First-principles data

We ran r²SCAN on the O_i-N_i associate in 4H-silicon carbide [P63mc] (4H polytype, charge -1, Cs symmetry, local vibrational mode: the highest of 5, mainly a stretch of C-N) and found that its share of the mode's kinetic energy (on the defect's N) is 0.63, its share of the mode's kinetic energy (on a C 1.42 Å from the defect's N) is 0.32, its share of the mode's kinetic energy (on a Si 1.69 Å from the defect's N) is 0.02 and its angle of the motion from the c axis (for the defect's N) is 90 degrees.

We ran r²SCAN on the O_i-O_i associate in silicon (charge 0, Cs symmetry, local vibrational mode: the 4th highest of 4) and found that its share of the mode's kinetic energy (on a Si 1.62 Å from the defect's O) is 0.38, its share of the mode's kinetic energy (on a Si 1.65 Å from the defect's O) is 0.28, its share of the mode's kinetic energy (on the other of the defect's two O) is 0.14, its share of the mode's kinetic energy (on a Si 1.64 Å from the defect's O) is 0.10 and its share of the mode's kinetic energy (on one of the defect's two O) is 0.07.

We ran r²SCAN on the H_i-Hf_Si associate in alpha-quartz silica (charge +1, C1 symmetry, local vibrational mode: the only one found about its light atoms, mainly a stretch of O-H) (remark: further local modes may be missing) and found that its share of the mode's kinetic energy (on the defect's H) is 0.94, its share of the mode's kinetic energy (on an O 0.99 Å from the defect's H) is 0.06 and its angle of the motion from the c axis (for the defect's H) is 86 degrees.

We ran r²SCAN on C on O's site next to interstitial H in monoclinic HfO2 [P21/c] (charge +3, at a 3-fold site of O, C1 symmetry, local vibrational mode: the highest of 5, mainly a stretch of C-H) and found that its share of the mode's kinetic energy (on the defect's H) is 0.93 and its share of the mode's kinetic energy (on the defect's C) is 0.07.